DFT results

When the (010) surface of beta-RuP4 (space group P-1) (13.2 Å film) is calculated with PBE, the mean distance to the closest neighbouring atom is 2.233 Å, the z_max − z_min of the slab's atomic positions is 12.55 Å and the shortest interatomic distance is 2.164 Å.
When a freestanding sheet of β-divanadium pentoxide (2L) is calculated with PBE+D3(BJ), the mean distance to the closest neighbouring atom is 1.698 Å, the z_max − z_min of the atomic positions is 14.37 Å and the mean interlayer distance is 7.303 Å.
When a slab model of the (100) surface of bismuth arsenide (BiAs) (approximately 11 Å thick, with Sb on the outermost As sites) is calculated with PBEsol, the mean distance to the closest neighbouring atom is 2.771 Å, the z_max − z_min of the atomic positions is 9.028 Å and the separation between a replacement atom and the closest atom in the rest of the thin film is 2.739 Å.
We ran PBE on the (110) surface of fcc Ir (space group Fm-3m) (8.2 Å film) and found that its mean distance to the closest neighbouring atom is 2.624 Å, its z_max − z_min of the slab's atomic positions is 6.552 Å and its shortest interatomic distance is 2.609 Å.
We ran rVV10 on a sheet of B2CTe (space group R3m) (3 layers) and found that its mean distance to the closest neighbouring atom is 1.801 Å, its z_max − z_min of the atomic positions is 15.49 Å and its mean interlayer distance is 6.203 Å.
When the hexagonal NbSiC2 (11-20) surface (space group P63mc, No. 186) (8.0 Å thick film) is calculated with PBEsol, the mean distance to the closest neighbouring atom is 1.902 Å, the z_max − z_min of the slab's atomic positions is 6.584 Å and the shortest interatomic distance is 1.811 Å.
When the trigonal K3BrI2 (10-10) surface (space group P-3m1, No. 164) (17.2 Å thick film) is calculated with PBE, the mean distance to the closest neighbouring atom is 3.373 Å, the z_max − z_min of the slab's atomic positions is 16.32 Å and the shortest interatomic distance is 3.135 Å.
We ran PBEsol on the orthorhombic Al3Sb2P (100) surface (space group Cmc21, No. 36) (12.5 Å thick film) and found that its mean distance to the closest neighbouring atom is 2.465 Å, its z_max − z_min of the slab's atomic positions is 10.84 Å and its shortest interatomic distance is 2.360 Å.